[ωB97M-V//r2SCAN+rVV10] clean rutile TiO2(110) surface, reaction Ti(OiPr)3* + iPrOH(g) → Ti(OiPr)4* + H* (on O) at a top Ti atom (originally bonded to 5 O), A = 1.15 nm² per surface cell (remark: not checked against measurements; a state may be metastable; crowded by its periodic images; sensitive to the slab's thickness): reaction energy of the ligand's uptake = -0.46 eV
[ωB97M-V//r2SCAN+rVV10] HfF4 (100) with one HfF4 unit added, reaction Hf(OCH3)3* + F* + Si(CH3)3(OCH3)(g) → Hf(OCH3)4* + SiF(CH3)3(g) at the added Hf atom (originally bonded to 6 F), A = 1.52 nm² per surface cell (remark: not checked against measurements): reaction energy of the ligand's uptake = -0.24 eV
[r2SCAN+rVV10] F-terminated bixbyite In2O3(111) (3.4 F nm⁻²), reaction In* + N2H4(g) → In(N2H4)* at a top In atom (originally bonded to 3 O and 3 F), A = 1.78 nm² per surface cell (remark: not checked against measurements; a state may be metastable): reaction energy of the ligand's uptake = -1.00 eV
[RPBE//r2SCAN+rVV10] ScF3(100) slab at its fivefold-coordinated site, reaction Sc(tfac)2* + F* + Htfac(g) → Sc(tfac)3* + HF(g) (tfac = trifluoroacetylacetonate) at a top Sc atom (originally bonded to 5 F), A = 1.62 nm² per surface cell (remark: not checked against measurements; a state may be metastable; crowded by its periodic images; includes a rearrangement of the surface): reaction energy of the ligand's uptake = 2.08 eV